First-principles data

Mg1 Mn1 O6 Ti2 [R3, rhombohedral]
functional: r²SCAN+U, with faces that a learned potential relaxed and DFT didn't
formation energy of a 5 nm nanoparticle from MLIP-relaxed slabs (no DFT relaxation): -2.930 eV per atom

Cu4Hg8Ga3RhS16 [I-4]
functional: r2SCAN meta-GGA
largest atom-resolved magnetic moment: 0.99 Bohr magnetons
μ_0M_s: 0.03 T
absolute value of the spin polarization at EF: 99 %
magnetic energy difference ΔE = E_other − EFM (lowest-energy other order): 10 meV per magnetic atom

Co1 Ga3 N20 O56 [C2, monoclinic], (110) surface plane, non-spin-polarized
functional: r²SCAN+rVV10
remark: may be polar
surface energy γ: 0.25 J/m^2

Pd8Sn2As [P4/mmm]
functional: DFT-LDA
incompressibility: 193 GPa

Al5 Bi3 O12 [Ia-3d, cubic], Fe(Al) center
functional: r²SCAN, against HSE06's band edges
donor energy level below the bottom of the conduction band: 4.07 eV
defect acceptor level above the valence band edge: 2.78 eV
depth of the defect's deepest level from the nearer band edge: 1.58 eV

K1 O12 Sb3 Zn4 [R3, rhombohedral]
functional: r2SCAN meta-GGA
ρ_calc: 5.69 g/cc
energy relative to competing phases: -17 meV/atom
E_coh: 4.10 eV per atom

AgSeO3 [C2/m], (001) surface
functional: r²SCAN+rVV10
surface energy γ: 0.18 J/m^2

Cu7Zn4Ge [P-1]
functional: r2SCAN meta-GGA
ρ_calc: 8.67 g/cc
energy relative to competing phases: 39 meV/atom
E_coh: 3.13 eV per atom
N(EF): 0.24 per eV per atom

Ba16 O48 Ru1 Ti12 Zr3 [P1, triclinic]
functional: r2SCAN meta-GGA
cell volume per atom: 13.3 Å³/atom

Ba2 Cl1 N1 [R-3m, rhombohedral]
functional: DD-r²SCANH with spin-orbit coupling
calculated VBM–CBM gap: 2.47 eV

O30 Ti7 W6 [P3, trigonal]
functional: r2SCAN meta-GGA
remark: the magnetic order is undecided
largest atom-resolved magnetic moment: 0.40 Bohr magnetons
μ_0M_s: 0.04 T
absolute value of the spin polarization at EF: 31 %
magnetic energy difference ΔE = E_other − EFM (lowest-energy other order): 0.0 meV per magnetic atom

Y4Mg3Zn [P4/mmm], (110) surface
functional: r²SCAN+rVV10
vacuum work function: 3.67 eV